Task: estimate the DFT-r2SCAN result for a neutral indium vacancy (next to 12 Cu, 1 In and 3 Sn) in Cu$_{8}$In$_{3}$Sn (P3m1, No. 156) (supercell size: 36 atoms).
Answer: density of states within about 0.4 eV of the Fermi energy 0.269 states/eV per atom

Q: What does DFT-HSE06 give for a neutral copper self-interstitial in CuInTe$_{2}$ (Pmn2$_{1}$, No. 31) (supercell size: 32 atoms)?
A: The computed energy gap between occupied and unoccupied states is 0.000 eV.

Task: estimate the PBE0 result for platinum incorporated on the nickel sublattice (site 2 of 3) in Ba$_{6}$Ni$_{5}$O$_{15}$ (R32, No. 155) (1 in every 5 substituted).
Answer: computed largest gap near E$_{F}$ 2.957 eV, computed energy gap between occupied and unoccupied states 2.957 eV, total spin magnetic moment of the cell 2 μ_B and largest atomic spin magnetic moment 1.699 μ_B

Q: What does PBEsol+DMFT give for the (11$\bar{2}$0) facet of HCoOCl (P6$_{3}$mc, No. 186) (8.2 Å thick layer)?
A: The maximum dynamically screened moment of a d shell in the paramagnetic state is 2.895 μ_B and the maximum equal-time d-shell moment is 2.913 μ_B.

Q: What does DFT-r2SCAN give for a neutral In-on-Sc antisite (site 3 of 3) in Sc3InN4 (Cmmm) (32-atom cell)?
A: The average outward displacement of the defect's nearest neighbors is 0.051 Å and the largest host-atom relaxation distance is 0.082 Å.

Q: What does PET-OMAD-S (machine-learned potential) give for Ti$_{3}$W$_{4}$ (R$\bar{3}$m, No. 166) (remark: without LO-TO splitting)?
A: The highest-frequency Γ mode without LO–TO splitting is 277 cm-1.

Task: estimate the DFT-r2SCAN result for neutral antisite tantalum on the copper sublattice in Ta$_{3}$Cu (Pm$\bar{3}$n, No. 223) (Ta-rich environment, 32 atoms per supercell).
Answer: energy of formation -0.39 eV

Task: estimate the mBEEF result for a (100)-oriented film of BaRhPdSb$_{2}$ (with a thickness of about 9 Å, orientation given in the ordered crystal's own axes).
Answer: density of states within about 0.2 eV of the Fermi energy 0.660 states/eV per atom